Computed values

H/Si$_{0.5}$Ge$_{0.5}$(100)-(2×1) at a coverage of one H on each dimer atom, etch step (*Si)2(*SiH)Ge(OH) + H2O(g) → (*Si)(*SiH)Ge(OH)2 + *SiH (H2O breaking the Ge-Si back bond), cleavage of the 2.42 Å bond of the Ge initially coordinated by O at 1.81 Å and Si at 2.40, 2.42 and 2.46 Å, cell area 1.22 nm²
functional: transition-state theory on r2SCAN+rVV10
remark: this method missed its lab check on barriers; one random arrangement of the alloy
base-10 logarithm of the reaction rate in s⁻¹ per unoccupied site, starting from the gaseous reactant at 1 Torr and 25 °C: -18.6
base-10 logarithm of the reaction rate in s⁻¹ per unoccupied site, starting from the gaseous reactant at 1 Torr and 250 °C: -9.9
base-10 logarithm of the reaction rate in s⁻¹ per unoccupied site, starting from the gaseous reactant at 1 Torr and 600 °C: -5.1
decadic logarithm of the barrier-crossing rate constant in s⁻¹ from the adsorbed state at 25 °C: -16.5
decadic logarithm of the barrier-crossing rate constant in s⁻¹ from the adsorbed state at 250 °C: -4.7
decadic logarithm of the barrier-crossing rate constant in s⁻¹ from the adsorbed state at 600 °C: 1.6

hydroxylated (101) surface of α-cristobalite SiO$_{2}$ with 4.9 single silanol groups nm⁻², etch step (*O)SiF3 + HF(g) → *OH + SiF4(g) (HF breaking the last Si-O back bond; once the site has reacted with 2 HF), in-plane supercell area: 1.63 nm2
functional: transition-state theory on HSE06-D3(BJ)//r2SCAN+rVV10
remark: r2SCAN+rVV10 missed its lab check on barriers
log10 of the rate per vacant site in s⁻¹ for barrier crossing from the gas phase, 1 Torr and 25 °C: -10.2
log10 of the rate per vacant site in s⁻¹ for barrier crossing from the gas phase, 1 Torr and 250 °C: -5.0
log10 of the rate per vacant site in s⁻¹ for barrier crossing from the gas phase, 1 Torr and 600 °C: -2.1
common logarithm of the elementary-step rate constant in s⁻¹ at 25 °C, referenced to the adsorbed state: -10.0
common logarithm of the elementary-step rate constant in s⁻¹ at 250 °C, referenced to the adsorbed state: -0.4
common logarithm of the elementary-step rate constant in s⁻¹ at 600 °C, referenced to the adsorbed state: 4.7

(111) face of silicon with all top-layer atoms singly terminated by CH$_{3}$, etch step (*Si)3Si(CH3) + HCl(g) → (*Si)2SiCl(CH3) + *SiH (HCl breaking the Si-Si back bond), lateral cell size: 1.15 nm²
functional: transition-state theory on HSE06-D3(BJ)//r2SCAN+rVV10
remark: r2SCAN+rVV10 missed its lab check on barriers
base-10 logarithm of the reaction rate in s⁻¹ per unoccupied site, starting from the gaseous reactant at 1 Torr and 25 °C: -33.2
base-10 logarithm of the reaction rate in s⁻¹ per unoccupied site, starting from the gaseous reactant at 1 Torr and 250 °C: -17.9
base-10 logarithm of the reaction rate in s⁻¹ per unoccupied site, starting from the gaseous reactant at 1 Torr and 600 °C: -9.7
decadic logarithm of the barrier-crossing rate constant in s⁻¹ from the adsorbed state at 25 °C: -26.5

H-precovered 4H-SiC(0001) surface with bilayer steps, bare only where the reaction needs open sites, reaction N2(g) → N2* (addition to dangling bonds; one N atom bonds to each site) at an atom of a step's edge and a top atom bonded to it (bare C and bare Si), 2.62 nm² simulation cell
functional: transition-state theory on ωB97M-V//r2SCAN+rVV10
remark: r2SCAN+rVV10 missed its lab check on barriers
log₁₀ of the rate of crossing the barrier from the gas, per free site, in s⁻¹, at p = 1 Torr and T = 1100 °C: -3.1
log₁₀ of the rate of crossing the barrier from the gas, per free site, in s⁻¹, at p = 1 Torr and T = 1350 °C: -2.3
log₁₀ of the rate of crossing the barrier from the gas, per free site, in s⁻¹, at p = 1 Torr and T = 1600 °C: -1.7

Cl/Ge(111), reaction GeH4(g) + Cl* → H* + GeH3Cl(g) (exchange with a surface group; the two bonds swap partners) at a surface Ge atom, 1.25 nm² simulation cell
functional: transition-state theory on rev-vdW-DF2//r2SCAN+rVV10
remark: not checked against measurements
log₁₀ of the rate of crossing the barrier from the gas, per free site, in s⁻¹, at p = 1 Torr and T = 300 °C: -11.3
log₁₀ of the rate of crossing the barrier from the gas, per free site, in s⁻¹, at p = 1 Torr and T = 400 °C: -9.2
log₁₀ of the rate of crossing the barrier from the gas, per free site, in s⁻¹, at p = 1 Torr and T = 500 °C: -7.6

β-Si3N4(0001) with 6.0 NH2 and 6.0 NH per nm², etch step (*N)2(*NH)SiF + H2(g) → (*N)2SiHF···*NH2 (H2 adding across the Si-N back bond (to *NH)), 1.50 nm² cell
functional: transition-state theory on rev-vdW-DF2//r2SCAN+rVV10
remark: r2SCAN+rVV10 missed its lab check on barriers
log10 of the rate per vacant site in s⁻¹ for barrier crossing from the gas phase, 1 Torr and 25 °C: -40.7
log10 of the rate per vacant site in s⁻¹ for barrier crossing from the gas phase, 1 Torr and 250 °C: -21.6
log10 of the rate per vacant site in s⁻¹ for barrier crossing from the gas phase, 1 Torr and 600 °C: -11.5